Calculated properties

* bare m-HfO₂(001) surface, surface O atom (bonded to 2 Hf, and to C of the adsorbate; 0.2 Å above the adsorbate-free surface's top heavy atom; one of 2 alike) beside intact adsorbed CoCp(CO)2, 0.95 nm⁻² coverage: HSE06 ΔSCF on r²SCAN+rVV10 geometries (remark: its lab check passed, but had no case like this; the surface is metastable, as it has a lower form; a bond of the surface opens; less sure, as electrons probably drifted into a level that the hole pulls down) O 1s binding energy (referenced to the vacuum level of the adsorbate-free surface, calibrated to one measured line) 537.32 eV, O 1s chemical shift referenced to the substrate's own O 1s line 1.27 eV
* hydroxylated α-cristobalite SiO₂(101) with 4.9 single silanols per nm², reaction O-VOCl2* + H2O + H2O → O-VOCl(OH)* + HCl + H2O (co-reactant's ligand exchange; following O-H* + VOCl3 → O-VOCl2* + HCl; the grafted V is bonded to one O of the surface), A = 1.63 nm² per surface cell: transition-state theory on r²SCAN+rVV10 (remark: this method missed its lab check on barriers; the products lie above the transition state) log k (base 10, s⁻¹) referenced to the adsorbed state, T = 100 °C 6.6, log k (base 10, s⁻¹) referenced to the adsorbed state, T = 200 °C 8.0, log k (base 10, s⁻¹) referenced to the adsorbed state, T = 300 °C 8.9, log k (base 10, s⁻¹) referenced to the adsorbed state, T = 400 °C 9.5
* clean Mo(100) + 5.1 F/nm², recoil ejection of MoF from the surface, whole MoF group kicked away from the surface along its normal, ligands shared with neighbours included, 9 Mo-Mo and 1 F-Mo surface bonds, Mo 1.48 Å below the topmost atom, 0.79 nm² slab cell at 0 K, single trajectory, 7.331 eV recoil: r²SCAN molecular dynamics magnetic moment summed over the atomic spheres of the MoF at 15.75 fs 1.75 Bohr magnetons, magnetic moment summed over the atomic spheres of the MoF at 32.95 fs 2.98 Bohr magnetons, magnetic moment summed over the atomic spheres of the MoF at 52.31 fs 3.45 Bohr magnetons, magnetic moment summed over the atomic spheres of the MoF at 75.2 fs 3.76 Bohr magnetons, magnetic moment summed over the atomic spheres of the MoF at 104.62 fs 3.77 Bohr magnetons, magnetic moment summed over the atomic spheres of the MoF at 140.58 fs 3.92 Bohr magnetons
* gaseous Zr(NCO)(NMe2)3, name: tris(dimethylamido)(isocyanato)zirconium: ωB97M-V//ωB97X-D3(BJ) N 2p AO contribution to the ionized MO (vertical ionization) 68 %, H 1s AO contribution to the ionized MO (vertical ionization) 17 %, Zr 4d AO contribution to the ionized MO (vertical ionization) 9 %, RMS radius of the orbital vacated by vertical ionization 1.6 Å
* hydroxylated hexagonal La2O3(0001), with 10.0 OH per nm², reaction OH* + NH3 → NH2* + H2O (surface group's replacement), 1.20 nm² cell: r²SCAN+rVV10 (remark: not checked against measurements; the product isn't quite the equation's) reaction energy with both reactants and products at infinite separation 1.68 eV, energy of the adsorbed products relative to the separated reactants, before desorption 0.76 eV, E_des (product) 0.92 eV
* freestanding (001)-oriented ZrO₂ thin film 6 cation layers thick, cut from the ferroelectric orthorhombic Pca2_1 phase, polar along c, 1 N_O (positive face) and 1 F_O (negative face) per 27 Å² surface cell: r²SCAN+rVV10 (remark: not checked against measurements; rough, as the bare film leaves this phase) energy change from the bare film (per pair of charges put on the faces, taking up HF and NH3 and giving off H2O, negative if favorable) 2.324 eV
* dissociation of adsorbed N₂H₄ into adsorbed NH₂NH and H on CH₂CHCH₂-precovered Rh(211) (2.8 CH₂CHCH₂ per nm²), in-plane cell area 1.07 nm²: harmonic transition-state theory on optB88-vdW//rev-vdW-DF2 (remark: the same calculation in rev-vdW-DF2 missed its lab check on clean surfaces' barriers; the layer rearranges into a higher form than its reference, and a lower one may exist) log10 of the backward rate constant in site⁻¹ s⁻¹ at 300 °C and unit coverages 5.6
* N₂H₄* → NH₂NH* + H* on Ru(0001) with 1.9 nm⁻² of preadsorbed 1,3-cyclohexadiene, 1.59 nm² cell, chd: 1,3-cyclohexadiene: harmonic transition-state theory on RPBE//rev-vdW-DF2 (remark: any barrier to entering the layer is left out) log10(s_r) at 300 °C, with s_r the reactive sticking coefficient without blocking by the layer -7.3
* Ge(100)-(2×1) surface with one OH and one H per dimer (all OH on the same side of the dimer row), etch step (*Ge)2(*GeH)Ge(OH) + HBr(g) → (*Ge)2GeBr(OH) + *GeH2 (HBr breaking the Ge-Ge dimer bond), the Ge atom with initial neighbours O 1.80 Å, Ge 2.44 Å, Ge 2.45 Å, Ge 2.51 Å, cleaving its 2.51 Å bond, 1.28 nm² slab cell: HSE06-D3(BJ)//r²SCAN+rVV10 with a ωB97M-V cluster correction (remark: not checked against measurements; a proton is already shared or passed in the adsorbed state) E_ads of the reactant (negative if bound) -0.90 eV
* theta-Al₂O₃ in C2/m, Hf on the Al site adjacent to a H interstitial defect (Hf_Al–Hᵢ), charge +1, spin 1/2, on the Al site with 6 O at a mean 1.93 Å, about Cs symmetry, nucleus: Al with 6 O at 1.82 to 2.02 Å, 4.09 Å from the atom with the most spin, mean of 2 alike: PBEsol on HSE06 geometries (remark: this charge is never the stable one; the isotropic part lacks core polarization) isotropic hyperfine parameter a for ²⁷Al 54.1 MHz, ²⁷Al dipolar hyperfine coupling b (A_∥ = a_iso + 2b) 1.87 MHz
* gaseous MoCp2, name: bis(cyclopentadienyl)molybdenum: G0W0@ωB97X-D3(BJ)//ωB97X-D3(BJ) (remark: not checked against measurements) IE of occupied level 1, numbered from the top with degenerate levels merged 5.7 eV, IE of occupied level 2, numbered from the top with degenerate levels merged 6.5 eV, IE of occupied level 3, numbered from the top with degenerate levels merged 6.8 eV, IE of occupied level 4, numbered from the top with degenerate levels merged 7.0 eV, IE of occupied level 5, numbered from the top with degenerate levels merged 8.5 eV, IE of occupied level 6, numbered from the top with degenerate levels merged 9.6 eV
* 4H-SiC in P6₃mc, Al on the Si site adjacent to Mg on the Si site (AlSi–MgSi), 4H polytype, charge -1, spin 1, on the hexagonal site of Si and the quasi-cubic site of Si, about Cs symmetry, nucleus: C with 2 Si at 1.82 to 1.83 Å, 1 Al at 1.96 Å and 1 Mg at 2.13 Å, with the most spin: r²SCAN on HSE06 geometries (remark: in a test radical the isotropic part was over 25% off the all-electron value) isotropic HFCC for ¹³C 41.0 MHz, ¹³C anisotropic hyperfine parameter b (A∥ = a + 2b) 25.9 MHz